DFT results

When corundum-type V2O3 (space group R-3c) is calculated with DFT-PBEsol (remark: doubtful: two programs disagree under PBEsol), the 589 nm reflectivity is 51.15 %, the n(589 nm) is 2.228, the extinction coefficient at 589 nm is 2.797 and the extinction coefficient at 193 nm is 1.096.
We ran DFT-r2SCAN on tetragonal Nb3MoRu2 (space group P4/mmm) (under biaxial strain of +1% in the (001) plane) and found that its strain component in the direction normal to (001) is -0.795 %.
We ran r²SCAN+D3(BJ)-ATM+SOC on Zr2WTi2C5 (space group R-3m) (at 16 GPa) and found that its density of electronic states g(E) within roughly 0.4 eV on either side of the Fermi level is 0.222 states/eV per atom.
We ran DFT (LDA) on rhombohedral In2BiSe (space group R-3m) and found that its E_f is -0.18 eV/atom.
When tetragonal Fe7Rh3PdNi3 (space group P4mm) is calculated with PET-OMat-S (machine-learned potential), the softest optical mode frequency at q = 0 (negative if unstable) is 43.77 cm^-1.
When Mg2ZrRh4Ge (space group P4/mmm) is calculated with DFT-HSE06, the E_f is -0.94 eV/atom.
When rhombohedral TiV2CrC4 (space group R3m) is calculated with DFT-r2SCAN (remark: doubtful: a missing or small moment may come from starting with too little spin, or none), the E_f is -0.49 eV/atom.
We ran PET-OMAD-S (machine-learned potential) on orthorhombic SnPbGe4Si10 (space group Amm2) (under biaxial strain of +0.75% in the (010) plane) and found that its average volume per atom is 22.6 Å³/atom.
We ran RPA@PBEsol on tetragonal MnIrCoAl (space group P42/mmc) (remark: doubtful: it includes the strain energy of another functional's geometry) and found that its energy per atom referenced to the F-43m atomic arrangement is 10.05 meV atom⁻¹.
We ran PET-OMAD-S (machine-learned potential) on Ta5AlC2 (space group P-6m2) and found that its E_f is -0.48 eV/atom.
When tetragonal LiInGeS4 (space group I-4) is calculated with GAM, the average volume per atom is 25.1 Å³/atom.
We ran EAM (force field) on monoclinic Fe5Co2 (space group C2/m) (uniaxial strain ε = +3% along [010]) and found that its strain energy is 3.046 meV atom⁻¹ and its uniaxial normal stress (compression negative) is 2.875 GPa.
When monoclinic TiPt2S2Se4 (space group Cm) is calculated with r²SCAN50, the theoretical Eg (direct) is 3.258 eV.
When PbGe6S2Se5 (space group C2/m) is calculated with DFT-PBEsol, the average volume per atom is 21.8 Å³/atom.
When rhombohedral Na4CuBr5 (space group R3m) is calculated with DFT-HSE06, the average volume per atom is 32.5 Å³/atom.
When monoclinic Co3PtAl2 (space group Cm) is calculated with TM, the net spin moment is 0.49 μ_B/atom.